{"formula": "monoclinic InGaP2", "sg": "Cm", "case": "(010) slab, film 4.0 angstroms in thickness", "xc": "HISS", "remark": "doubtful: it includes the strain energy of another functional's geometry", "surface formation energy [J m-2]": 0.64}
{"formula": "trigonal TiRhP", "sg": "P31m", "case": "neutral missing Ti atom, 27 atoms per supercell, pure elements as reference", "xc": "SCAN+rVV10", "remark": "doubtful: it includes the strain energy of another functional's geometry", "energy of formation [eV]": 3.10}
{"formula": "tetragonal NbIr8", "sg": "I4/mmm", "xc": "LDA", "DOS near EF (about ±0.4 eV) [states/eV per atom]": 0.916}
{"formula": "orthorhombic VPd", "sg": "Pnma", "xc": "PBEsol", "remark": "without LO-TO splitting", "highest Γ-point phonon frequency [cm^-1]": 257}
{"formula": "stannite Cu2CdGeTe4", "case": "substitutional Si impurity at the Te site, site fraction 1/16", "xc": "r2SCAN", "unit cell dimension a [Å]": 6.139, "lattice constant c [Å]": 11.95, "mean distance between the dopant and its 4 nearest neighbours [Å]": 2.411, "relative change in mean atomic volume [%]": -1.933}
{"formula": "orthorhombic YGe", "sg": "Pnma", "case": "(100) slab, film 7.9 angstroms in thickness", "xc": "optB86b-vdW", "work function [eV]": 2.85}
{"formula": "trigonal In3Sb2", "sg": "P-3m1", "case": "(10-10) slab, film 17.0 angstroms in thickness", "xc": "vdW-DF-cx", "calculated energy gap [eV]": 0.00}
{"formula": "Ca4O3F2", "sg": "C2/m", "xc": "PBEsol", "shear modulus (VRH average) [GPa]": 43.72, "modulus of elasticity (Hill average) [GPa]": 111.5, "VRH Poisson's ratio": 0.275, "longitudinal wave speed cL in a polycrystal [km/s]": 6.825, "transverse elastic wave velocity in the polycrystal [km/s]": 3.804}